compound & symmetry & case & functional & result \\
\hline
B2 LaMg & Pm-3m & -1% biaxial strain in the (110) plane & PET-OMAD-S (machine-learned potential) & energy relative to the unstrained cell 1.414 meV/atom; mean in-plane stress, positive in tension -0.738 GPa \\
Mo2S3Se & - & two-dimensional structure, strained -1% along both in-plane axes & GFN1-xTB (tight binding) & energy relative to the unstrained cell 2.065 meV/atom; mean in-plane stress, positive in tension -1.074 N/m \\